Simulation summary

| Compound | Symmetry | Case | Method | Remark | Highest zone-center phonon frequency [cm-1] |
|---|---|---|---|---|---|
| rhombohedral Cd₂Ir₃Zr₂ | R3̄m | under uniaxial strain of -1.2% in the [11̄00] direction | PET-OMat-S (machine-learned potential) | without LO-TO splitting | 198 |
| rhombohedral AuScS₂ | R3m | - | GGA-PBEsol | without LO-TO splitting | 394 |